Simulation summary

We ran DFT-PBEsol on Nb3VCr2Co2 (Cmcm) and found that its speed of sound (longitudinal, polycrystalline) is 5.978 km/s, its S-wave velocity of the polycrystalline material is 2.637 km/s and its Debye temperature Θ_D from the average sound velocity is 372.7 K.
When cubic GaNiW6 (Pm-3) is calculated with SevenNet-0 (machine-learned potential), the speed of sound (longitudinal, polycrystalline) is 5.313 km/s, the S-wave velocity of the polycrystalline material is 2.546 km/s and the Debye temperature Θ_D from the average sound velocity is 343.1 K.